Calculations on Y6TeSe5 in C2/m, #12 with r2SCAN+rVV10 yield a shear modulus of 34.9 GPa, a Young's modulus of 91.4 GPa, a Poisson ratio of 0.31, a density of 5.95 g/cm³, a hydrostatic bulk modulus of 80.5 GPa and a universal anisotropy index of 4.2. With DFT-r2SCAN, we obtain for Sc2Mg2Pt3 in R-3m, #166 a volume of 19 Å³/atom. With DFT-r2SCAN, we obtain for Rh3BiH in Pm-3m, #221 a field gradient Vzz (Rh) of -3.04 ×10²¹ V/m², a field gradient's asymmetry (Rh) of 0.00, a field gradient Vzz (Bi) of 0.00 ×10²¹ V/m² and a field gradient Vzz (H) of 0.00 ×10²¹ V/m². With DFT-r2SCAN, we obtain for Ti5Au2C3 in R-3m a nearest neighbours (Ti–C) of 2.08 Å and a nearest neighbours (Ti–Au) of 2.86 Å.